Crystal & Symmetry & Theory & Result \\
\hline
Y4RhIr & C2/c & r²SCAN & Y 4d partial density of states at the Fermi level per eV per Y atom 0.97; Rh 4d partial density of states at the Fermi level per eV per Rh atom 0.21; Ir 5d partial density of states at the Fermi level per eV per Ir atom 0.24 \\
Y$_{6}$MgNi$_{2}$ & Immm, no. 71 & r²SCAN & N(E$_{F}$) 1.07 per eV per atom \\